DFT results

When the AlCl(SH)⁺ + Cl dissociation pathway of isolated AlCl2(SH)⁺ is calculated with ωB97M-V//ωB97X-D3(BJ) (remark: not checked against measurements), the dissociation energy D_0 is 2.33 eV.

When the etch step (*O)3SiF + HF(g) + H2O(g) → (*O)2SiF2 + *OH + H2O(g) (HF breaking the Si-O back bond, with H2O as the proton's relay) on a-SiO$_{2}$ surface, OH coverage 4.1 nm⁻² (reactant-state bonds at one Si centre: r(Si–F) = 1.59 Å, r(Si–O) = 1.60/1.62/1.63 Å, cell area = 1.45 nm²) is calculated with r2SCAN+rVV10 (remark: this method missed its lab check on barriers; a higher saddle may lie on the way; one patch of a glass that a learned potential made; one site of one small amorphous model; the reference surface relaxed to a lower form; the surface is metastable, as it has a lower form), the reaction barrier with respect to the adsorbed reactant is 0.65 eV, the apparent activation barrier relative to the separated reactants is -0.70 eV and the E$_{a}$,rev (from the adsorbed products) is 1.06 eV.

When an O atom (bonded to 1 In, 1 Ga and 2 Zn at 1.83 to 2.42 Å) in reduced-density amorphous InGaZnO$_{4}$ (ρ = 4.75 g cm⁻³) (pristine structure from quench run 7) is calculated with LAK on r2SCAN geometries (remark: such values missed their lab check; a learned potential made the glass), the C_Q(¹⁷O) is -3.04 MHz.

We ran transition-state theory with Eckart tunneling on PBE0-D3(BJ)//ωB97X-D3(BJ) on the gas-phase reaction Hf(CH3)2Cp2 + SiH(OSiH3)3 → Hf(Si(OSiH3)3)(CH3)Cp2 + CH4 (second reactant: a molecular model of a hydride; surface modeled: silica) (remark: not checked against measurements) and found that its log10 of the bimolecular rate constant in cm³/(molecule·s) at 100 °C (high-pressure limit) is -30.3, its log10 of the bimolecular rate constant in cm³/(molecule·s) at 200 °C (high-pressure limit) is -27.6, its log10 of the bimolecular rate constant in cm³/(molecule·s) at 300 °C (high-pressure limit) is -25.8 and its log10 of the bimolecular rate constant in cm³/(molecule·s) at 400 °C (high-pressure limit) is -24.5.